Simulation summary

r²SCAN run on tetragonal RbBH₄ (110) surface [P4₂/nmc] finished: surface energy σ = 0.12 J/m²
r²SCAN run on BiFeSiO5 [C2/c], (100) surface finished: surface energy σ = 0.36 J/m²
r²SCAN run on hexagonal Zr₃Ti₃Cr₆Ge₅Si (101̄0) surface [P6̄2m] finished: surface energy σ = 2.23 J/m²
r²SCAN run on MnCo2P [Fm-3m], (110) surface finished: surface energy σ = 1.66 J/m²
r²SCAN run on ScAl3O6 [R3], (2-1-16) surface finished: surface energy σ = 1.84 J/m²
r²SCAN run on tetragonal TaMn (001) surface [P4/nmm] finished: surface energy σ = 1.60 J/m²
r2SCAN+rVV10 run on triclinic K₂SiC₂₃N(PF₆)F₆ (001) surface [P1], alternative slab cut (remark: may be polar) finished: surface energy σ = 0.25 J/m²
r²SCAN run on monoclinic KTiTe₂ (101̄) surface [P2/c] finished: surface energy σ = 0.18 J/m²
r²SCAN run on monoclinic TcOsSb₄ (101̄) surface [P2/m] finished: surface energy σ = 1.03 J/m²
r²SCAN run on orthorhombic TiMnH (011) surface [Pmma] finished: surface energy σ = 2.20 J/m²
r²SCAN run on ZnGaAsPo [P63mc], (10-10) surface finished: surface energy σ = 0.43 J/m²
r²SCAN run on ScHfFe6 [P-6m2], (10-11) surface finished: surface energy σ = 2.28 J/m²
r²SCAN run on rhombohedral Rh₂S₃ (101̄4) surface [R3̄] finished: surface energy σ = 0.88 J/m²
r2SCAN+rVV10 run on In(OH)3 [R-3], (10-11) surface finished: surface energy σ = 0.99 J/m²
r²SCAN run on triclinic Hg₃AuSi₂OF₁₃ (1̄11) surface [P1] (remark: perhaps lowered by a distortion) finished: surface energy σ = 0.34 J/m²
r2SCAN+rVV10 run on LiAsSe2 [Cc], (100) surface (remark: may be polar) finished: surface energy σ = 0.29 J/m²
r2SCAN+rVV10 run on rhombohedral In₁₂P₁₀S₃ (101̄1) surface [R3] finished: surface energy σ = 0.84 J/m²
r²SCAN run on rhombohedral Ba₂MgIrO₆ (022̄7) surface [R3̄m] (remark: may be polar) finished: surface energy σ = 1.05 J/m²
r2SCAN+rVV10 run on monoclinic Y₂Rh₃AuHg₂ (001) surface [Pm] finished: surface energy σ = 1.40 J/m²
r²SCAN run on monoclinic NbVAs₂ (001) surface [P2₁/m] finished: surface energy σ = 1.44 J/m²
r2SCAN+rVV10 run on CsEuYF7 [Cm], (010) surface finished: surface energy σ = 1.00 J/m²
r2SCAN+rVV10 run on orthorhombic BaMgSb₂ (301) surface [Pnma] finished: surface energy σ = 0.61 J/m²
r²SCAN run on monoclinic Ge₂TcO₆ (010) surface [P2₁/c] finished: surface energy σ = 1.14 J/m²
r²SCAN run on tetragonal FeNi₅Ge₂ (103) surface [I4₁/amd] finished: surface energy σ = 1.66 J/m²